* ordered NiS0.5Se1.5 (space group #12): rev-vdW-DF2 density of states within about 0.4 eV of the Fermi level 0.495 states/eV per atom